* InGa5Se3S3, 2D form: DFT (PBEsol) computed electronic band gap 2.11 eV
* orthorhombic MnP (001) surface, d_slab = 11.7 Å: DFT (PBE) electronic density of states near the Fermi level (within about 0.2 eV) 0.567 states/eV per atom, DOS spin polarization near E_F -36.09 %, highest spin moment of any atom 2.283 μ_B
* SnS, 2D form: r2SCAN+rVV10 computed electronic band gap 1.62 eV
* NbMo3Co8 in P-4m2: DFT (PBE) electronic density of states near the Fermi level (within about 0.4 eV) 1.607 states/eV per atom, DOS spin polarization near E_F -15.77 %, highest spin moment of any atom 0.723 μ_B, enthalpy of mixing ΔH_mix from the Fd-3m end members NbCo2 and MoCo2 1.134 meV/atom
* Cu5Zn2 in C2/m: DFT (PBEsol) shortest nearest-neighbor distance 2.522 angstrom
* gamma-MoC: PET-OMat-S (machine-learned potential) formation enthalpy -0.21 eV per atom; vs expt.: formation enthalpy = -8.4 kJ/mol (simple hexagonal, 298 K)
* Rh, (111) film, about 9 Å thick, with Co for the outermost Rh: DFT (PBE) E_vac − E_F 4.69 eV
* ZrNbCN in R3m, N_C⁰, vs. pure elements, 28 atoms/cell: r2SCAN meta-GGA defect formation enthalpy ΔH_f -1.33 eV
* zinc-blende SiGe in F-43m, (110) surface, 5.9 Å film, hydrogen-capped: DFT (PBE) E_vac − E_VBM 4.74 eV
* Li4Si3GeO10 in P1: WC (remark: doubtful) hole effective mass (harmonic mean over directions) 3.464 m₀
* AlOCl in Pmmn, 2D form, 1L: DFT-LDA computed electronic band gap 5.84 eV
* ordered Sn0.25Si0.25Ge0.5 (11-20) surface in R3m, d_slab = 8.2 Å, hydrogen termination: PET-MAD-S 1.6 (machine-learned potential) excess energy per unit surface area vs. the bulk and free H2 molecules 0.330 J/m2